T1-phase NaNbO3 (Cmcm) by r2SCAN shifted to the HSE06 gap => refractive index at 589 nm for light polarized along a 2.34, n (E ∥ b, λ = 589 nm) 2.34, refractive index at 589 nm for light polarized along c 2.33
ScMgAgIn (F-43m) by DFT (r2SCAN) => colour parameter L* 71, CIE 1976 a* coordinate 10, b* (CIELAB color) -1, C* value in CIELAB color space 10